We ran transition-state theory on optB88-vdW//r2SCAN+rVV10 on the reaction HCOOH → O2CH* + H* (by O-H scission, opening one of the surface's Si-O bonds) on methylated a-SiO2 slab modeling SiOCH, bearing 2.8 Si-CH3 groups and 1.4 OH groups per nm² (1.45 nm² periodic slab, gas held at 10 Pa) (remark: r2SCAN+rVV10 missed its lab check on sticking probabilities; one patch of a glass that a learned potential made; the product can fall back, so it assumes a further step that takes 1 s; the slab may have a lower form; with estimated vibrations) and found that its log10(r_net / s⁻¹) per site at 150 °C, competing reactions neglected is -16.8, its log10(r_net / s⁻¹) per site at 250 °C, competing reactions neglected is -16.3, its log10(r_net / s⁻¹) per site at 350 °C, competing reactions neglected is -16.0 and its log10(r_net / s⁻¹) per site at 450 °C, competing reactions neglected is -15.8. When the reaction O-H* + Hf(NMe2)4 → O-Hf(NMe2)3* + HNMe2 (Hf(NMe2)4 = tetrakis(dimethylamido)hafnium) at a full inhibitor layer of acetic acid (bound by AcOH + OH* → C2H3O2* + H2O; 3.4 per nm²) on amorphous WO3 with an OH density of 4.1 nm⁻², as a model of native W oxide (1.46 nm² periodic slab, gas held at 10 Pa) is calculated with transition-state theory on rev-vdW-DF2//r2SCAN+rVV10 (remark: not checked against measurements; from a constrained structure, not a true saddle; may be too low, as electrons probably enter the slab's coarsely sampled conduction band; one patch of a glass that a learned potential made; the true top may be higher; with estimated vibrations), the log10(r_net / s⁻¹) per site at 150 °C, competing reactions neglected is 0.0, the log10(r_net / s⁻¹) per site at 250 °C, competing reactions neglected is -1.0 and the log10(r_net / s⁻¹) per site at 350 °C, competing reactions neglected is -1.7. We ran transition-state theory on optB88-vdW//r2SCAN+rVV10 on the reaction O-H* + MoO2Cl2 → O-MoO2Cl* + HCl at a full inhibitor layer of butanethiol (bound by BuSH + OH* → C4H9S* + H2O; 3.3 per nm²) on amorphous HfO2 surface bearing 6.7 OH groups per nm² (1.19 nm² periodic slab, gas held at 10 Pa) (remark: not checked against measurements; from a constrained structure, not a true saddle; one patch of a glass that a learned potential made; the top may be a constrained point on the way into the layer; with estimated vibrations) and found that its log10(r_net / s⁻¹) per site at 250 °C, competing reactions neglected is 1.0, its log10(r_net / s⁻¹) per site at 400 °C, competing reactions neglected is 0.6 and its log10(r_net / s⁻¹) per site at 550 °C, competing reactions neglected is 0.4. We ran transition-state theory on rev-vdW-DF2//r2SCAN+rVV10 on the reaction HfCp(NMe2)3 → Hf(C5H5)(NMe2)2* + NMe2* (HfCp(NMe2)3 = (cyclopentadienyl)tris(dimethylamido)hafnium) at a full inhibitor layer of methanesulfonic acid (bound by MeSO3H → CH3SO3* + ½ H2; 5.7 per nm²), less one molecule per cell, on bare Ru(0001) (1.57 nm² cell, gas at 10 Pa) (remark: not checked against measurements; a structure isn't fully relaxed; from a constrained structure, not a true saddle; the final products' energy is unknown; the inhibitors move aside, over an unknown barrier; with estimated vibrations) and found that its log10(r_net / s⁻¹) per site at 150 °C, competing reactions neglected is -48.9, its log10(r_net / s⁻¹) per site at 250 °C, competing reactions neglected is -40.9 and its log10(r_net / s⁻¹) per site at 350 °C, competing reactions neglected is -35.4. When the reaction toluidine → C7H8N* + H* (by C-H scission, with the H going to the surface's N; toluidine = p-toluidine) on TiN(100) (clean surface) (1.16 nm² periodic slab, gas held at 10 Pa) is calculated with transition-state theory on optB88-vdW//r2SCAN+rVV10 (remark: r2SCAN+rVV10 missed its lab check on sticking probabilities; the product can fall back, so it assumes a further step that takes 1 s; with estimated vibrations), the log10(r_net / s⁻¹) per site at 150 °C, competing reactions neglected is -12.5, the log10(r_net / s⁻¹) per site at 250 °C, competing reactions neglected is -10.9, the log10(r_net / s⁻¹) per site at 350 °C, competing reactions neglected is -11.4 and the log10(r_net / s⁻¹) per site at 450 °C, competing reactions neglected is -11.7. We ran transition-state theory on ωB97M-V//r2SCAN+rVV10 on the reaction O-H* + Hf(MeCp)2Me2 → O-Hf(MeCp)Me2* + MeCpH (Hf(MeCp)2Me2 = dimethylbis(methylcyclopentadienyl)hafnium) on amorphous Ta2O5 surface bearing 4.7 OH groups per nm² (1.27 nm² periodic slab, gas held at 10 Pa) (remark: r2SCAN+rVV10 missed its lab check on sticking probabilities; one patch of a glass that a learned potential made; the slab has a lower form; with estimated vibrations) and found that its log10(r_net / s⁻¹) per site at 150 °C, competing reactions neglected is -5.8, its log10(r_net / s⁻¹) per site at 250 °C, competing reactions neglected is -3.2, its log10(r_net / s⁻¹) per site at 350 °C, competing reactions neglected is -3.0 and its log10(r_net / s⁻¹) per site at 450 °C, competing reactions neglected is -2.9. When the reaction [C4H9S]* + TaCl5 → Cl* + [C4H9S]TaCl4 at a full inhibitor layer of butanethiol (bound by BuSH → C4H9S* + ½ H2; 6.1 per nm²) on bare Cu(111) (1.48 nm² cell, gas at 10 Pa) is calculated with transition-state theory on optB88-vdW//r2SCAN+rVV10 (remark: not checked against measurements; from a constrained structure, not a true saddle; the final products' energy is unknown; the top may be a constrained point on the way into the layer; with estimated vibrations), the log10(r_net / s⁻¹) per site at 250 °C, competing reactions neglected is -39.8, the log10(r_net / s⁻¹) per site at 400 °C, competing reactions neglected is -30.9 and the log10(r_net / s⁻¹) per site at 550 °C, competing reactions neglected is -25.3. We ran transition-state theory on optB88-vdW//r2SCAN+rVV10 on the reaction Hf(NMe2)4 → Hf(NMe2)3* + NMe2* (Hf(NMe2)4 = tetrakis(dimethylamido)hafnium) at a full inhibitor layer of 1,3-dimethylimidazol-2-ylidene (bound by IMe → C5H7N2* + ½ H2; 3.4 per nm²) on bare W(110) (1.48 nm² cell, gas at 10 Pa) (remark: not checked against measurements; the product can fall back, so it assumes a further step that takes 1 s; with estimated vibrations) and found that its log10(r_net / s⁻¹) per site at 150 °C, competing reactions neglected is -36.9, its log10(r_net / s⁻¹) per site at 250 °C, competing reactions neglected is -33.6 and its log10(r_net / s⁻¹) per site at 350 °C, competing reactions neglected is -31.4.